First-principles data

At the rVV10 level, monoclinic ordered HfSe<sub>1.5</sub>Te<sub>0.5</sub> [#8] (P = 8 GPa) shows a density of states within about 0.2 eV of the Fermi level of 0.180 states/eV per atom.

At the r²SCAN level, orthorhombic AgBaInSn<sub>2</sub> [#44] shows a density of states within about 0.2 eV of the Fermi level of 0.305 states/eV per atom, a Drude plasma energy (mean over directions) of 4.011 eV and a resistivity times mean free path, ρλ (mean over directions) of 23.49 10⁻¹⁶ Ω m².

At the rSCAN level, cubic C<sub>4</sub>Nb<sub>3</sub>Zr [#221] shows a density of states within about 0.2 eV of the Fermi level of 0.320 states/eV per atom.

At the WC level, orthorhombic Eu<sub>4</sub>SSe<sub>2</sub>Te [#65] shows a density of states within about 0.2 eV of the Fermi level of 1.775 states/eV per atom, a spin polarisation near the Fermi level of 93.93 % and a largest spin moment on one atom of 6.753 μB.

According to r²SCAN, LiO [P42/mmc] has a density of states within about 0.2 eV of the Fermi level of 0.140 states/eV per atom, a Drude plasma energy (mean over directions) of 5.989 eV, a Drude plasma energy (along c) of 10.24 eV, a resistivity times mean free path, ρλ (mean over directions) of 13.58 10⁻¹⁶ Ω m², a resistivity times mean free path, ρλ (in the basal plane) of 55.87 10⁻¹⁶ Ω m² and a resistivity times mean free path, ρλ (along c) of 5.404 10⁻¹⁶ Ω m².

At the PBEsol level, tetragonal GeIn<sub>4</sub>S<sub>3</sub> [#139] (uniaxial strain ∥ [100]: +2%) shows a density of states within about 0.2 eV of the Fermi level of 0.253 states/eV per atom, an energy relative to the unstrained cell of 2.184 meV/atom and a uniaxial stress, positive in tension of 1.698 GPa.

At the OFR2 level, MnCo2Al [Fm-3m] shows a density of states within about 0.2 eV of the Fermi level of 0.500 states/eV per atom, a mean Fermi velocity of 1.784 10⁵ m/s, a spin polarisation near the Fermi level of 81.36 % and a largest spin moment on one atom of 2.672 μB.

At the r²SCAN level, tetragonal NiSn<sub>4</sub> [#139] ((001) in-plane biaxial strain of -1.2%) shows a density of states within about 0.2 eV of the Fermi level of 0.440 states/eV per atom and a mean in-plane stress, positive in tension of -2.061 GPa.

At the PBEsol level, monoclinic Ba<sub>3</sub>LaO<sub>4</sub> [#12] ((001) in-plane biaxial strain of -3%) shows a density of states within about 0.2 eV of the Fermi level of 0.218 states/eV per atom, an energy relative to the unstrained cell of 18.65 meV/atom and a mean in-plane stress, positive in tension of -5.387 GPa.

At the r²SCAN level, cubic Fe<sub>5</sub>Hf [#216] (P = 5 GPa) shows a density of states within about 0.2 eV of the Fermi level of 0.369 states/eV per atom, a spin polarisation near the Fermi level of -31.27 % and a largest spin moment on one atom of 3.022 μB.

At the r2SCAN+D3(BJ) level, ZrTe2S [P21/m] (on the lattice of TiTe2S) shows a density of states within about 0.2 eV of the Fermi level of 0.191 states/eV per atom.

At the vdW-DF-C09 level, cubic Ca<sub>6</sub>GaInO<sub>2</sub> [#225] shows a density of states within about 0.2 eV of the Fermi level of 0.735 states/eV per atom.

At the PBEsol level, orthorhombic Lu<sub>2</sub>Pd<sub>2</sub>Si [#71] (remark: doubtful) shows a density of states within about 0.2 eV of the Fermi level of 0.631 states/eV per atom.

At the HISS level, orthorhombic CHf<sub>2</sub>N<sub>2</sub>Ti [#44] shows a density of states within about 0.2 eV of the Fermi level of 0.234 states/eV per atom.

According to OFR2, Ti2RhPtPb2 [P-6m2] has a density of states within about 0.2 eV of the Fermi level of 0.724 states/eV per atom.

At the PBEsol level, orthorhombic MgPt<sub>2</sub>Ti<sub>2</sub> [#71] (lattice parameters set to MgSc<sub>2</sub>Pt<sub>2</sub> values) shows a density of states within about 0.2 eV of the Fermi level of 1.061 states/eV per atom, a spin polarisation near the Fermi level of 28.36 %, a largest spin moment on one atom of 0.291 μB, a Drude plasma energy (mean over directions) of 3.459 eV and a resistivity times mean free path, ρλ (mean over directions) of 13.71 10⁻¹⁶ Ω m².

At the LDA level, cubic Cu<sub>3</sub>Pt [#221] shows a density of states within about 0.2 eV of the Fermi level of 0.493 states/eV per atom and a mean Fermi velocity of 5.498 10⁵ m/s.

At the PBEsol level, rhombohedral BBi<sub>5</sub>Ga<sub>3</sub>In [#160] shows a density of states within about 0.2 eV of the Fermi level of 0.162 states/eV per atom.

According to r²SCAN, orthorhombic Ag<sub>3</sub>GeZr<sub>2</sub> [#25] (lattice parameters set to Zr<sub>2</sub>Zn<sub>3</sub>Ge values) has a density of states within about 0.2 eV of the Fermi level of 0.604 states/eV per atom.

According to HSE06, hexagonal CRhW<sub>2</sub> [#194] has a density of states within about 0.2 eV of the Fermi level of 0.432 states/eV per atom.

At the TPSS level, tetragonal RuTa<sub>3</sub> [#123] shows a density of states within about 0.2 eV of the Fermi level of 0.426 states/eV per atom and a mean Fermi velocity of 5.648 10⁵ m/s.

At the WC level, TaCu3 [Pm-3m] shows a density of states within about 0.2 eV of the Fermi level of 1.505 states/eV per atom and a mean Fermi velocity of 2.394 10⁵ m/s.

At the r2SCAN+SOC level, orthorhombic CaCuZn [#74] shows a density of states within about 0.2 eV of the Fermi level of 0.555 states/eV per atom.

At the AM05 level, tetragonal CaGaNi<sub>2</sub>Si [#107] shows a density of states within about 0.2 eV of the Fermi level of 0.619 states/eV per atom.

At the LDA level, tetragonal InPt<sub>2</sub>Sc [#119] shows a density of states within about 0.2 eV of the Fermi level of 0.360 states/eV per atom and a mean Fermi velocity of 6.003 10⁵ m/s.

According to AM05, orthorhombic LaPdRhY [#38] (lattice parameters set to LaYRhNi values) has a density of states within about 0.2 eV of the Fermi level of 0.593 states/eV per atom and a mean Fermi velocity of 4.712 10⁵ m/s.

According to LDA, monoclinic Sc<sub>2</sub>Te<sub>3</sub> [#15] (P = 2 GPa) has a density of states within about 0.2 eV of the Fermi level of 0.081 states/eV per atom.

At the r²SCAN level, MoMn2Al [Fm-3m] (remark: doubtful) shows a density of states within about 0.2 eV of the Fermi level of 0.422 states/eV per atom, a mean Fermi velocity of 3.501 10⁵ m/s, a spin polarisation near the Fermi level of -10.69 % and a largest spin moment on one atom of 3.458 μB.

According to r²SCAN, hexagonal N<sub>5</sub>Ta<sub>2</sub>Ti<sub>2</sub>V [#187] has a density of states within about 0.2 eV of the Fermi level of 0.497 states/eV per atom.

According to WC, tetragonal Co<sub>2</sub>Ga<sub>2</sub>La [#139] has a density of states within about 0.2 eV of the Fermi level of 0.557 states/eV per atom.

At the PBEsol level, trigonal Ga<sub>2</sub>Pt<sub>2</sub>ScSr [#164] shows a density of states within about 0.2 eV of the Fermi level of 0.575 states/eV per atom, a shear modulus (Hill average) of 30.10 GPa, a Young's modulus (Hill average) of 80.90 GPa, an elastic constant C11 of 171.8 GPa, an elastic constant C12 of 101.8 GPa and an elastic constant C13 of 47.36 GPa.

According to LDA, cubic NiS [#225] has a density of states within about 0.2 eV of the Fermi level of 0.622 states/eV per atom, a mean Fermi velocity of 7.211 10⁵ m/s and an energy relative to the R3m structure of 161.1 meV/atom.